[r2SCAN] B4 Ho1 Os1 (Pbam, no. 55), osmium-189 Mössbauer spectra: eQV_zz(Os) = 4.87 mm/s, Vzz(Os) = 6.84 ×10²¹ V/m², (Vxx − Vyy)/Vzz at the Os site = 0.54
[r2SCAN with HSE06 band edges] Pt/AlGaSb2(110) Schottky junction (remark: this method failed a lab check: a barrier's change between two contacts on one III–V crystal; this method failed a lab check: a barrier's change between two nitrides or other such compounds on Si or Ge): p-type Schottky barrier = 0.31 eV
[r2SCAN] LiNbO3-type zinc metagermanate (remark: signs depend on the cell's orientation): ionic contribution to the electro-optic coefficient r13 = -0.04 pm/V
[r2SCAN + SOC] Co1 Sc2 Si2 (Pbam, no. 55): magnetocrystalline anisotropy constant = 0.15 MJ/m³, E_MCA = 0.076 meV per magnetic atom
[r2SCAN] ZrIr3 (P63/mmc): unsigned quadrupole coupling constant (QCC) of Ir = 149 MHz, position of the highest-frequency peak in the iridium NQR spectrum = 74.8 MHz
[r2SCAN+rVV10] Au1 Ba6 Pd2 (C2/m, no. 12), gold-197 Mössbauer spectra: Au quadrupole splitting = 0.40 mm/s, Vzz(Au) = 3.31 ×10²¹ V/m², (Vxx − Vyy)/Vzz at the Au site = 0.94
[r2SCAN] C2 Ir1 Zr4 (Cmcm, no. 63): Vzz(Ir) = -35.4 ×10²¹ V/m², (Vxx − Vyy)/Vzz at the Ir site = 0.68, unsigned quadrupole coupling constant (QCC) of Ir = 698 MHz, position of the highest-frequency peak in the iridium NQR spectrum = 375 MHz, (Vxx − Vyy)/Vzz at the C site = 0.32
[GW (G0W0@r2SCAN)] Ag1 Cu2 P1 Se4 (I-42m, no. 121): theoretical direct band gap = 1.15 eV, theoretical energy gap including spin-orbit interaction = 1.12 eV, theoretical SOC-corrected minimum direct gap = 1.12 eV
[r2SCAN] Co4 Ir4 Ni1 (I4/mmm, no. 139): Vzz(Ir) = -6.42 ×10²¹ V/m², (Vxx − Vyy)/Vzz at the Ir site = 0.23, unsigned quadrupole coupling constant (QCC) of Ir = 127 MHz, position of the highest-frequency peak in the iridium NQR spectrum = 63.9 MHz
[r2SCAN] As3 Au1 Pd4 Sr2 (P-4m2, no. 115), gold-197 Mössbauer spectra: Au quadrupole splitting = 1.13 mm/s, Vzz(Au) = 10.6 ×10²¹ V/m², (Vxx − Vyy)/Vzz at the Au site = 0.00
[r2SCAN] Li6 O6 Os1 (R-3, no. 148): unsigned quadrupole coupling constant (QCC) of Os = 392 MHz, position of the highest-frequency peak in the osmium NQR spectrum = 197 MHz
[r2SCAN] Al3 Hf2 Ir2 Ni1 Ti1 (Amm2, no. 38): Vzz(Ir) = 40.3 ×10²¹ V/m², (Vxx − Vyy)/Vzz at the Ir site = 0.20, unsigned quadrupole coupling constant (QCC) of Ir = 795 MHz, position of the highest-frequency peak in the iridium NQR spectrum = 400 MHz